First-principles data

Crystal, System, Theory, Remark, Result
B1 MgO with 5 substitutional Be on the Mg sublattice per 16-formula-unit supercell, "SQS, no configurational averaging, zero stress, space group: P1", DD-PBE0 on r2SCAN+rVV10 geometries, not checked against measurements, computed band gap 8.02 eV
"(Ca, Hf)-codoped w-AlN with Ca on 4.17% and Hf on 4.17% of cation sites", "stress-free, single Al₄₄Ca₂Hf₂N₄₈ special quasirandom structure, lowest-barrier path found without constraints for polarization reversal in 48 formula units", HSE06 on r2SCAN+rVV10 geometries, -, computed band gap (at the transition state) 4.49 eV
ZrO₂ (Pca2₁) doped with Ce at 6.25% of the cation sublattice, "(001) film, -3% biaxial strain, one Zr₃₀Ce₂O₆₄ SQS", HSE06 on r2SCAN+rVV10 geometries, not checked against measurements, computed band gap (counting any defect levels) 4.16 eV
"HfO₂ (polar orthorhombic, Pca2_1) with Zr on 75% of cation sites, dopants filling adjacent cation planes in turn, the planes perpendicular to the orthorhombic c axis of the polar phase", "supercell of Zr₂₄Hf₈O₆₄, σij = 0 for all components", DFT-LDA, -, computed band gap (counting any defect levels) 3.94 eV
"wurtzite AlN with 8.33% La on the cation sublattice, the La atoms occupying only every other basal plane", "no applied stress, Al₄₄La₄N₄₈ supercell, polarity inversion in 48 f.u. via the lowest-energy unconstrained route found", HSE06 on r2SCAN+rVV10 geometries, -, computed band gap (at the transition state) 4.05 eV
"HfO₂, polar orthorhombic phase (Pca21)", "film orientation (011), biaxial strain -1%, switching mode uniform, path with polar and spacer layers exchanged", HSE06 on r2SCAN+rVV10 geometries, -, computed band gap (at the transition state) 6.42 eV
"lutetium-doped zinc blende Al₀.₈₃Sc₀.₁₇N, 2.08 at.% on the cation sublattice", "0 GPa, Al₃₉Sc₈LuN₄₈ quasirandom supercell, single configuration", r2SCAN+rVV10, the same calculation in HSE06 missed its lab check, computed band gap (counting any defect levels) 3.39 eV
wurtzite GaN with Er on 50% of the cation sites, "stress-free, one quasi-random Ga24Er24N48 cell, lowest unconstrained path found for polarization reversal in 48 formula units", HSE06 on r2SCAN+rVV10 geometries, the saddle is unconfirmed; 4f levels left out, computed band gap (at the transition state) 2.54 eV
ZrO₂ with the monoclinic P21/c crystal structure, "epitaxially strained to the (011) plane of the polar phase at +2% biaxial strain, in its own lowest-energy orientation", HSE06 on r2SCAN+rVV10 geometries, not checked against measurements, computed band gap 5.51 eV
"wurtzite AlN with 25% In on the cation sublattice, the In atoms occupying only every other basal plane", "no applied stress, Al₃₆In₁₂N₄₈ supercell, polarity inversion in 48 f.u. via the lowest-energy unconstrained route found", HSE06 on r2SCAN+rVV10 geometries, -, computed band gap (at the transition state) 3.13 eV
ZrO₂ (polar orthorhombic Pca2₁) doped with Gd on 18.8% of the cation sublattice and charge-balanced by vacancies on 4.69% of O sites, "0 GPa, Zr₂₆Gd₆O₆₁ quasirandom supercell, single configuration", DFT-LDA, not checked against measurements; the polar phase is strongly distorted; a more distorted form of the stress-free polar phase is lower; 4f levels left out, computed band gap (counting any defect levels) 3.48 eV
tetragonal (P42/nmc) HfO₂ co-doped with 6.25 at.% La and 6.25 at.% Nb (cation basis), "0 GPa, Hf₂₈La₂Nb₂O₆₄ quasirandom supercell, single configuration", DFT-LDA, "not checked against measurements; the tetragonal cell is distorted, and is tetragonal only on average", computed band gap (counting any defect levels) 3.19 eV
"(Zn, Zr)-codoped w-GaN with Zn on 16.7% and Zr on 16.7% of cation sites", "(0001) film, 0% biaxial strain, one Ga₃₂Zn₈Zr₈N₄₈ SQS", HSE06 on r2SCAN+rVV10 geometries, this method missed its lab check, computed band gap (counting any defect levels) 2.59 eV
"layer-ordered Sc-substituted AlN (layered hexagonal, no buckling allowed, 41.7 cation% Sc in total, all in alternate basal planes)", "supercell of Al₂₈Sc₂₀N₄₈, σij = 0 for all components", DFT-LDA, the same calculation in HSE06 missed its lab check, computed band gap (counting any defect levels) 1.77 eV
Si-doped rutile TiO₂ (1 Si replacing Ti in 8 formula units), "(110)-oriented film under 0% biaxial strain, space group C2/m", GGA-PBEsol, not checked against measurements; for one orientation of the dopants, computed band gap 1.86 eV
Sr₃Ti₂O₇ member of the Ruddlesden-Popper homologous series, "(001) film at +2% biaxial strain, space group Fmm2", DD-PBE0 on r2SCAN+rVV10 geometries, not checked against measurements; functionals give different space groups, computed band gap 3.74 eV